Calculations on a neutral indium vacancy defect in chalcopyrite copper indium sulfide with r2SCAN meta-GGA yield a change of the net moment by a vacancy of 1.55 μB.

With r²SCAN+U, we obtain for a neutral oxygen vacancy defect in SnNiLi$_2$O$_4$ (P2/m) a change of the net moment by a vacancy of 0.00 μB.

Calculations on a neutral bismuth vacancy defect in ScBiSe$_3$ (Pnma) with r²SCAN+rVV10 yield a change of the net moment by a vacancy of 1 μB.

Calculations on a neutral O vacancy in Ag3PO4 (P-43n) with HSE06 hybrid DFT yield a change of the net moment by a vacancy of 0.00 μB.

Calculations on a neutral O vacancy in CaSiTeO6 (P312) with r2SCAN meta-GGA yield a change of the net moment by a vacancy of 0.00 μB.

With HSE06 hybrid DFT, we obtain for a neutral sulfur vacancy defect in GaSiS (R$\bar{3}$m) a change of the net moment by a vacancy of 0.00 μB.

Calculations on a neutral oxygen vacancy defect in Sc$_3$BO$_6$ (Pnma) with r2SCAN meta-GGA yield a change of the net moment by a vacancy of 0.00 μB.

Calculations on a neutral platinum vacancy defect in AlPt$_2$Tb (P6$_3$/mmc) with r2SCAN meta-GGA (remark: 4f moments left out) yield a change of the net moment by a vacancy of 0.00 μB.

With r2SCAN meta-GGA, we obtain for a neutral aluminum vacancy defect in chalcopyrite lithium aluminum telluride a change of the net moment by a vacancy of 1 μB.

Calculations on a neutral nitrogen vacancy defect in ordered Sc$_{3.5}$In$_{1.5}$N (Cmmm) with r2SCAN meta-GGA yield a change of the net moment by a vacancy of 1.24 μB.

With r²SCAN+rVV10, we obtain for a neutral selenium vacancy defect in Zn$_2$HgMgSe$_4$ (I$\bar{4}$) a change of the net moment by a vacancy of 0.00 μB.

Calculations on a neutral arsenic vacancy defect in SiAs$_4$Se$_8$ (F$\bar{4}$3m) with r²SCAN+rVV10 yield a change of the net moment by a vacancy of 0.00 μB.

With r2SCAN meta-GGA, we obtain for a neutral Se vacancy in Ca2SiSe4 (Pnma) a change of the net moment by a vacancy of 0.00 μB.

With r²SCAN+U, we obtain for a neutral nickel vacancy defect in double perovskite barium nickel tungstate a change of the net moment by a vacancy of 0.00 μB.

With r2SCAN meta-GGA, we obtain for a neutral arsenic vacancy defect in RhAsS (P2$_1$3) a change of the net moment by a vacancy of 0.96 μB.

Calculations on a neutral oxygen vacancy defect in wolframite nickel(II) tungstate with r²SCANh yield a change of the net moment by a vacancy of 0.00 μB.